intermetallic Ni₅Al, (010) slab, approx. thickness: 11 Å, orientation: {110} (parent cubic basis), substitution: Pt for outermost Ni / r²SCAN / mean density of states in a window of roughly ±0.2 eV centred on EF 0.795 states/eV per atom / spin polarization near the Fermi level -56.38 % / maximum atom-resolved spin moment 0.663 μB
intermetallic Nb₈Al (#69), neutral Al monovacancy (V_{Al}), 36-atom supercell, Al-rich conditions / HSE (remark: doubtful: it includes the strain energy of another functional's geometry) / energy of formation 3.96 eV
InAl4GaTe3Se3 (Cm) / r²SCAN+D3(BJ) / ΔEf -0.58 eV atom⁻¹
CsRbTeF6 (P3), neutral F vacancy (4-fold site), 27-atom cell, from the pure elements / r²SCAN / energy of formation 4.22 eV